Calculated properties

Crystal; Space group; Functional; Result
RbCu₂I₃; Cmcm, no. 63; r2SCAN+rVV10; "m*_DOS (electrons) 0.27 mₑ; effective density of states at the conduction band edge at 300 K 3.6e+18 cm^-3; energy difference between the first and second conduction bands 0.35 eV; effective mass of holes 6.7 mₑ; m*_DOS,h 6.1 mₑ; effective DOS N_v (T = 300 K) 3.8e+20 cm^-3"
Tl₂LaPrS₄; P2/m, no. 10; r2SCAN+rVV10; "m*_DOS (electrons) 1.6 mₑ; effective density of states at the conduction band edge at 300 K 5.2e+19 cm^-3; energy difference between the first and second conduction bands 0.05 eV; effective mass of holes 0.40 mₑ; m*_DOS,h 0.41 mₑ; effective DOS N_v (T = 300 K) 6.6e+18 cm^-3"
LiAuGa₂Te₄; I-4, no. 82; r2SCAN+rVV10; "m*_DOS (electrons) 0.12 mₑ; effective density of states at the conduction band edge at 300 K 1e+18 cm^-3; energy difference between the first and second conduction bands 1.06 eV; effective mass of holes 0.56 mₑ; m*_DOS,h 0.89 mₑ; effective DOS N_v (T = 300 K) 2.1e+19 cm^-3"
Cs₂BeO₂; P2₁/c, no. 14; r2SCAN meta-GGA; "m*_DOS (electrons) 0.42 mₑ; effective density of states at the conduction band edge at 300 K 6.8e+18 cm^-3; energy difference between the first and second conduction bands 0.92 eV; effective mass of holes 7.2 mₑ; m*_DOS,h 8.1 mₑ; effective DOS N_v (T = 300 K) 5.7e+20 cm^-3"
FeSnF₆·6H₂O; R-3, no. 148; r2SCAN+U+rVV10; "m*_DOS (electrons) 0.53 mₑ; effective density of states at the conduction band edge at 300 K 9.7e+18 cm^-3; CB1–CB2 separation within the CBM spin channel 1.55 eV; exchange splitting between the conduction band minima of the two spin channels 0.04 eV; m*_DOS,h 26 mₑ; effective DOS N_v (T = 300 K) 3.3e+21 cm^-3"
Na₂LiTlBr₄; Cmcm, no. 63; r2SCAN+rVV10; "m*_DOS (electrons) 2.1 mₑ; effective density of states at the conduction band edge at 300 K 7.4e+19 cm^-3; energy difference between the first and second conduction bands 0.00 eV; effective mass of holes 3.1 mₑ; m*_DOS,h 5.8 mₑ; effective DOS N_v (T = 300 K) 3.5e+20 cm^-3"
NaBa₄Ge₃S₁₀Cl; P6₃, no. 173; r2SCAN+rVV10; "m*_DOS (electrons) 0.51 mₑ; effective density of states at the conduction band edge at 300 K 9.1e+18 cm^-3; energy difference between the first and second conduction bands 0.32 eV; effective mass of holes 4.9 mₑ; m*_DOS,h 4.9 mₑ; effective DOS N_v (T = 300 K) 2.7e+20 cm^-3"
BaSr₂CdBr₈; P2/m, no. 10; r2SCAN+rVV10; "m*_DOS (electrons) 0.54 mₑ; effective density of states at the conduction band edge at 300 K 9.9e+18 cm^-3; energy difference between the first and second conduction bands 1.59 eV; effective mass of holes 7.3 mₑ; m*_DOS,h 10 mₑ; effective DOS N_v (T = 300 K) 8.1e+20 cm^-3"
Cs₃AgCr₂O₈; P-3m1, no. 164; r2SCAN meta-GGA; "m*_DOS (electrons) 11 mₑ; effective density of states at the conduction band edge at 300 K 9.3e+20 cm^-3; energy difference between the first and second conduction bands 0.02 eV; effective mass of holes 17 mₑ; m*_DOS,h 24 mₑ; effective DOS N_v (T = 300 K) 3e+21 cm^-3"
K₂NiFe(CN)₆; Fm-3m, no. 225; r2SCAN meta-GGA; "m*_DOS (electrons) 8.6 mₑ; effective density of states at the conduction band edge at 300 K 6.3e+20 cm^-3; CB1–CB2 separation within the CBM spin channel 0.00 eV; exchange splitting between the conduction band minima of the two spin channels 0.99 eV; effective mass of holes 4.0 mₑ; m*_DOS,h 15 mₑ"
Na₂PdSe₂; Cmc2₁, no. 36; r2SCAN meta-GGA; "m*_DOS (electrons) 2.2 mₑ; effective density of states at the conduction band edge at 300 K 8.4e+19 cm^-3; energy difference between the first and second conduction bands 0.24 eV; effective mass of holes 1.5 mₑ; m*_DOS,h 1.6 mₑ; effective DOS N_v (T = 300 K) 5.2e+19 cm^-3"
KScSe2; R-3m; r2SCAN+rVV10; "m*_DOS (electrons) 1.9 mₑ; effective density of states at the conduction band edge at 300 K 6.8e+19 cm^-3; energy difference between the first and second conduction bands 1.32 eV; effective mass of holes 0.59 mₑ; m*_DOS,h 1.2 mₑ; effective DOS N_v (T = 300 K) 3.5e+19 cm^-3"
CuGaTe4Cl4; P21/c; r2SCAN+rVV10; "m*_DOS (electrons) 4.6 mₑ; effective density of states at the conduction band edge at 300 K 2.4e+20 cm^-3; energy difference between the first and second conduction bands 0.00 eV; effective mass of holes 0.72 mₑ; m*_DOS,h 3.3 mₑ; effective DOS N_v (T = 300 K) 1.5e+20 cm^-3"
Li₂CuFeO₄; P2/m, no. 10; r2SCAN+U; "m*_DOS (electrons) 5.3 mₑ; effective density of states at the conduction band edge at 300 K 3.1e+20 cm^-3; CB1–CB2 separation within the CBM spin channel 0.51 eV; effective mass of holes 2.3 mₑ; m*_DOS,h 4.0 mₑ; effective DOS N_v (T = 300 K) 2e+20 cm^-3"
NaLiAs₂S₄; P1, no. 1; r2SCAN meta-GGA; "m*_DOS (electrons) 1.4 mₑ; effective density of states at the conduction band edge at 300 K 4.2e+19 cm^-3; energy difference between the first and second conduction bands 1.71 eV; effective mass of holes 1.2 mₑ; m*_DOS,h 2.4 mₑ; effective DOS N_v (T = 300 K) 9.6e+19 cm^-3"
Cs₂Rb₃AuP₂; P6₃/mmc, no. 194; r2SCAN+rVV10; "m*_DOS (electrons) 0.36 mₑ; effective density of states at the conduction band edge at 300 K 5.5e+18 cm^-3; energy difference between the first and second conduction bands 0.33 eV; effective mass of holes 1.3 mₑ; m*_DOS,h 2.6 mₑ; effective DOS N_v (T = 300 K) 1.1e+20 cm^-3"
Y₆MoO₁₂; R-3, no. 148; r2SCAN meta-GGA; "m*_DOS (electrons) 14 mₑ; effective density of states at the conduction band edge at 300 K 1.3e+21 cm^-3; energy difference between the first and second conduction bands 0.03 eV; effective mass of holes 3.8 mₑ; m*_DOS,h 12 mₑ; effective DOS N_v (T = 300 K) 9.9e+20 cm^-3"
Na₂FeSnO₄; P2/m, no. 10; r2SCAN+U; "m*_DOS (electrons) 0.43 mₑ; effective density of states at the conduction band edge at 300 K 7e+18 cm^-3; CB1–CB2 separation within the CBM spin channel 1.31 eV; effective mass of holes 16 mₑ; m*_DOS,h 17 mₑ; effective DOS N_v (T = 300 K) 1.8e+21 cm^-3"
BBN; I4/mmm, no. 139; r2SCAN meta-GGA; "m*_DOS (electrons) 1.2 mₑ; effective density of states at the conduction band edge at 300 K 3.1e+19 cm^-3; energy difference between the first and second conduction bands 0.04 eV; effective mass of holes 2.7 mₑ; m*_DOS,h 4.6 mₑ; effective DOS N_v (T = 300 K) 2.5e+20 cm^-3"
ZnIn2CrCl6; Cm; r2SCAN+U+rVV10; "m*_DOS (electrons) 6.7 mₑ; effective density of states at the conduction band edge at 300 K 4.3e+20 cm^-3; CB1–CB2 separation within the CBM spin channel 1.33 eV; effective mass of holes 31 mₑ; m*_DOS,h 16 mₑ; effective DOS N_v (T = 300 K) 1.6e+21 cm^-3"
Zn₂PaNpO₈; C2/m, no. 12; r2SCAN meta-GGA; "m*_DOS (electrons) 28 mₑ; effective density of states at the conduction band edge at 300 K 3.7e+21 cm^-3; energy difference between the first and second conduction bands 0.41 eV; effective mass of holes 2.0 mₑ; m*_DOS,h 5.9 mₑ; effective DOS N_v (T = 300 K) 3.6e+20 cm^-3"
Sr₁₄Sn₃P₁₂; R3, no. 146; r2SCAN+rVV10; "m*_DOS (electrons) 2.9 mₑ; effective density of states at the conduction band edge at 300 K 1.3e+20 cm^-3; energy difference between the first and second conduction bands 0.17 eV; effective mass of holes 4.7 mₑ; m*_DOS,h 9.1 mₑ; effective DOS N_v (T = 300 K) 6.9e+20 cm^-3"
RbBaCrO₄; Pnma, no. 62; r2SCAN+U; "m*_DOS (electrons) 3.7 mₑ; effective density of states at the conduction band edge at 300 K 1.8e+20 cm^-3; CB1–CB2 separation within the CBM spin channel 0.00 eV; exchange splitting between the conduction band minima of the two spin channels 0.85 eV; effective mass of holes 4.0 mₑ; m*_DOS,h 2.6 mₑ"
C₁₂H₈Hg₂I₄N₆; P-1, no. 2; r2SCAN+rVV10; "m*_DOS (electrons) 18 mₑ; effective density of states at the conduction band edge at 300 K 1.9e+21 cm^-3; energy difference between the first and second conduction bands 0.49 eV; effective mass of holes 1.9 mₑ; m*_DOS,h 2.6 mₑ; effective DOS N_v (T = 300 K) 1.1e+20 cm^-3"